Simulation summary

Task: estimate the hybrid DFT (HSE06) result for sulfur at the carbon position (S(C)) (site 1 of 3) in 6H-silicon carbide (1/24 substitution).
Answer: computed energy separation between the highest filled and lowest empty states 0.779 eV

Q: What does r2SCAN+D3(BJ)-ATM give for the neutral arsenic self-interstitial (Asᵢ) in CsMg₂Zn₂As₃ in Pmmm, orthorhombic (supercell of 32 atoms)?
A: The computed energy separation between the highest filled and lowest empty states is 0.000 eV.

Task: estimate the optB86b-vdW+U result for a neutral oxygen-site vacancy (V(O)) in RaCoO₆At in P312, trigonal (supercell of 27 atoms).
Answer: computed energy separation between the highest filled and lowest empty states 0.540 eV

Q: What does hybrid DFT (HSE06) give for Fe substituting for Mn in Cs2MnCl4 in C2/m (1 in 4)?
A: The computed energy separation between the highest filled and lowest empty states is 3.759 eV, the M_tot per cell is 1 μB and the largest atomic spin magnetic moment is 4.513 μB.

Q: What does DFT (r2SCAN) give for Mo4S5Se3 in P3m1?
A: The computed energy separation between the highest filled and lowest empty states is 0.109 eV.

Task: estimate the hybrid DFT (HSE06) result for the neutral ruthenium self-interstitial (Ruᵢ) in KRuTeO₆ in P312, trigonal (supercell of 27 atoms) (remark: not the ground state).
Answer: computed energy separation between the highest filled and lowest empty states 1.107 eV, M_tot per cell 7 μB and largest atomic spin magnetic moment 1.533 μB

Q: What does BLYP give for PbCdSn2Te4 in P2/m?
A: The computed energy separation between the highest filled and lowest empty states is 0.000 eV.

Task: estimate the DFT (LDA) result for neutral indium on the arsenic site (In(As)) (site 3 of 3) in InGaAsSb in Pmm2, orthorhombic (supercell of 24 atoms).
Answer: computed energy separation between the highest filled and lowest empty states 0.000 eV

Q: What does DFT (r2SCAN) give for Ta substituting for Cu in chalcopyrite CuInS2 in I-42d (1 in 8) (remark: doubtful: the moment doesn't fit the electron count, so bands are partly filled on this k-mesh)?
A: The computed energy separation between the highest filled and lowest empty states is 0.000 eV.

Q: What does DFT-PBEsol give for InGa5AlAs7 in R3m?
A: The computed energy separation between the highest filled and lowest empty states is 0.132 eV.

Task: estimate the HSE06+D3(BJ) result for potassium at the molybdenum position (K(Mo)) in 2H-molybdenum(IV) sulfide (1/8 substitution).
Answer: computed energy separation between the highest filled and lowest empty states 0.000 eV

Task: estimate the DFT (LDA) result for bismuth at the tellurium position (Bi(Te)) in Mo₂SSe₂Te in P3m1, trigonal (1/4 substitution).
Answer: computed energy separation between the highest filled and lowest empty states 0.000 eV

Task: estimate the mTASK result for arsenic at the silicon position (As(Si)) in Al₂SiO₅ in Pnnm, orthorhombic (1/4 substitution).
Answer: computed energy separation between the highest filled and lowest empty states 1.780 eV

Task: estimate the DFT (r2SCAN) result for a neutral As vacancy (site 1 of 3) in GaAl5As4Sb2 in P2 (24-atom cell).
Answer: computed energy separation between the highest filled and lowest empty states 0.000 eV

Task: estimate the vdW-DF2 result for tantalum at the molybdenum position (Ta(Mo)) (next to 3 S and 3 Se) in WMo₂S₃Se₃ in P3m1, trigonal (1/8 substitution).
Answer: computed energy separation between the highest filled and lowest empty states 0.000 eV

Task: estimate the DFT (LDA) result for gallium at the germanium position (Ga(Ge)) (site 4 of 6) in Ge₃Si in P2₁/m, monoclinic (1/24 substitution).
Answer: computed energy separation between the highest filled and lowest empty states 0.000 eV

Q: What does SCAN+rVV10 give for InGa6AsSb6 in Cm?
A: The computed energy separation between the highest filled and lowest empty states is 0.000 eV.

Task: estimate the TM result for the neutral selenium self-interstitial (Seᵢ) in Hg₂SeTe in R3m, rhombohedral (supercell of 32 atoms).
Answer: computed energy separation between the highest filled and lowest empty states 0.158 eV

Q: What does hybrid DFT (HSE06) give for C substituting for N (site 2 of 6) in HfTi7Al2N6 in P3m1 (16.7% C)?
A: The computed energy separation between the highest filled and lowest empty states is 0.000 eV.

Task: estimate the DD-RSH-CAM result for neutral copper on the sulfur site (Cu(S)) (next to 2 Cu, 1 Ga and 1 Mn) in CuMnGaS₃ in P1, triclinic (supercell of 36 atoms).
Answer: computed energy separation between the highest filled and lowest empty states 0.746 eV, M_tot per cell 1 μB and largest atomic spin magnetic moment 4.451 μB

Task: estimate the DFT (LDA) result for Hg substituting for Ag in Cs3KAg2Sb2 in Pm (1 in 8).
Answer: computed energy separation between the highest filled and lowest empty states 0.000 eV

Task: estimate the DFT (LDA) result for Ga₇As₅Sb₂ in Imm2, orthorhombic.
Answer: computed energy separation between the highest filled and lowest empty states 0.000 eV

Task: estimate the revM11 result for Cd substituting for Li in Li2O in Fm-3m (6.25% Cd).
Answer: computed energy separation between the highest filled and lowest empty states 5.302 eV, M_tot per cell 0.999 μB and largest atomic spin magnetic moment 0.219 μB

Q: What does GAM give for Au substituting for Cu in Sr3Cu2Zn2Sb4 in P-3m1 (1 in 8)?
A: The computed energy separation between the highest filled and lowest empty states is 0.000 eV.